Simulation summary

compound, space group, case, functional, "near-Fermi-level density of states (DOS, window half-width ≈ 0.4 eV) [states/eV per atom]"
rhombohedral Ti4CN3, R-3m, "B substitutional on C (BC), sublattice concentration 1/4", DFT (r2SCAN), 0.356